First-principles data

## NbPt2Cu (space group P4/mmm, tetragonal)
r2SCAN meta-GGA results
Cu quadrupolar coupling magnitude: 3.15 MHz
highest Cu NQR frequency: 1.58 MHz

## InAlSe3 (space group Cmc21)
r2SCAN+rVV10 results
Al quadrupolar coupling magnitude: 4.34 MHz
highest Al NQR frequency: 1.22 MHz

## Ti2NbP (space group Pnma, orthorhombic)
r2SCAN meta-GGA results
Nb quadrupolar coupling magnitude: 20.4 MHz
highest Nb NQR frequency: 3.38 MHz
EFG Vzz (P): 1.64 ×10²¹ V/m²
ηQ(P): 0.26

## BaPdAl9 (space group P63/mmc, hexagonal)
r2SCAN meta-GGA results
Pd quadrupolar coupling magnitude: 7.39 MHz
highest Pd NQR frequency: 2.22 MHz

## BaMgCoF6 (space group C2/c)
r2SCAN+U results
Mg quadrupolar coupling magnitude: 0.449 MHz
highest Mg NQR frequency: 0.122 MHz
EFG Vzz (Co): 9.26 ×10²¹ V/m²
ηQ(Co): 0.01
Co quadrupolar coupling magnitude: 94.1 MHz
highest Co NQR frequency: 20.2 MHz

## ScCrN2 (space group R-3m, rhombohedral)
r2SCAN meta-GGA results
Cr quadrupolar coupling magnitude: 1.57 MHz
highest Cr NQR frequency: 0.864 MHz
EFG Vzz (N): -0.38 ×10²¹ V/m²
ηQ(N): 0.13
N quadrupolar coupling magnitude: 0.188 MHz
highest N NQR frequency: 0.148 MHz

## Ca2Ru2Zn (space group Immm, orthorhombic)
r2SCAN meta-GGA results
Ru quadrupolar coupling magnitude: 221 MHz
highest Ru NQR frequency: 66.3 MHz
EFG Vzz (Zn): -8.87 ×10²¹ V/m²
ηQ(Zn): 0.64
Zn quadrupolar coupling magnitude: 26.2 MHz
highest Zn NQR frequency: 7.35 MHz

## LiInP2Se6 (space group C2, monoclinic)
r2SCAN+rVV10 results
In quadrupolar coupling magnitude: 26.8 MHz
highest In NQR frequency: 4.46 MHz
EFG Vzz (P): -0.058 ×10²¹ V/m²
ηQ(P): 0.36

## MgMnO2 (space group R-3m)
r2SCAN+U results
Mn quadrupolar coupling magnitude: 9.91 MHz
highest Mn NQR frequency: 2.96 MHz
EFG Vzz (O): 0.34 ×10²¹ V/m²
ηQ(O): 0.27
O quadrupolar coupling magnitude: 0.209 MHz
highest O NQR frequency: 0.062 MHz

## LiCo(CO3)2·4H2O (space group Cc, monoclinic)
r2SCAN+U+rVV10 results
Co quadrupolar coupling magnitude: 12.2 MHz
highest Co NQR frequency: 2.49 MHz

## C18H18Cl2F4N2Pd (space group P-1)
r2SCAN+rVV10 results
Cl quadrupolar coupling magnitude: 36.2 MHz
highest Cl NQR frequency: 18.2 MHz

## Cs2UI2Cl4 (space group I4/mmm)
r2SCAN+U results
I quadrupolar coupling magnitude: 180 MHz
highest I NQR frequency: 54.0 MHz
EFG Vzz (Cl): 2.13 ×10²¹ V/m²
ηQ(Cl): 0.41
Cl quadrupolar coupling magnitude: 4.20 MHz
highest Cl NQR frequency: 2.16 MHz

## RbAuGeSe3 (space group C2/m)
r2SCAN+rVV10 results
Ge quadrupolar coupling magnitude: 25.4 MHz
highest Ge NQR frequency: 3.89 MHz

## ScZnAlSn (space group Pmmm, orthorhombic)
r2SCAN meta-GGA results
Zn quadrupolar coupling magnitude: 8.67 MHz
highest Zn NQR frequency: 2.30 MHz
EFG Vzz (Al): 2.21 ×10²¹ V/m²
ηQ(Al): 0.56
Al quadrupolar coupling magnitude: 7.82 MHz
highest Al NQR frequency: 2.23 MHz

## MgNi2IrB (space group P4/mmm)
r2SCAN meta-GGA results
Ni quadrupolar coupling magnitude: 13.9 MHz
highest Ni NQR frequency: 7.18 MHz
EFG Vzz (B): -0.45 ×10²¹ V/m²
ηQ(B): 0.00
B quadrupolar coupling magnitude: 0.444 MHz
highest B NQR frequency: 0.222 MHz

## RbCoTeO6 (space group P312, trigonal)
r2SCAN+U results
Co quadrupolar coupling magnitude: 160 MHz
highest Co NQR frequency: 34.3 MHz
EFG Vzz (Te): 3.54 ×10²¹ V/m²
ηQ(Te): 0.00
EFG Vzz (O): -10.5 ×10²¹ V/m²
ηQ(O): 0.90

## Mn2Cu3Ge (space group P63/mmc, hexagonal)
r2SCAN meta-GGA results
Cu quadrupolar coupling magnitude: 18.0 MHz
highest Cu NQR frequency: 9.17 MHz
EFG Vzz (Ge): -5.14 ×10²¹ V/m²
ηQ(Ge): 0.00
Ge quadrupolar coupling magnitude: 24.3 MHz
highest Ge NQR frequency: 4.06 MHz

## SrCa2WO6 (space group R-3)
r2SCAN meta-GGA results
O quadrupolar coupling magnitude: 0.789 MHz
highest O NQR frequency: 0.228 MHz

## cobalt(II) fluorosulfate (CoS2O6F2) (space group P-3, trigonal)
r2SCAN+U+rVV10 results
S quadrupolar coupling magnitude: 13.4 MHz
highest S NQR frequency: 6.70 MHz
EFG Vzz (O): 13.7 ×10²¹ V/m²
ηQ(O): 0.17
O quadrupolar coupling magnitude: 8.49 MHz
highest O NQR frequency: 2.53 MHz

## CaMn4Al8 (space group I4/mmm, tetragonal)
r2SCAN meta-GGA results
Mn quadrupolar coupling magnitude: 46.8 MHz
highest Mn NQR frequency: 13.6 MHz

## Mg2Pt3Al (space group P-3m1, trigonal)
r2SCAN meta-GGA results
Al quadrupolar coupling magnitude: 0.737 MHz
highest Al NQR frequency: 0.221 MHz

## Sr4AuN (space group I41/a)
r2SCAN meta-GGA results
N quadrupolar coupling magnitude: 0.787 MHz
highest N NQR frequency: 0.590 MHz

## Mn2Cu2Al3 (space group Cmmm)
r2SCAN meta-GGA results
Cu quadrupolar coupling magnitude: 13.0 MHz
highest Cu NQR frequency: 6.52 MHz

## Cs2PtI4Br2 (space group I4/mmm)
r2SCAN+rVV10 results
I quadrupolar coupling magnitude: 1367 MHz
highest I NQR frequency: 410 MHz
EFG Vzz (Br): 56.3 ×10²¹ V/m²
ηQ(Br): 0.00
Br quadrupolar coupling magnitude: 420 MHz
highest Br NQR frequency: 210 MHz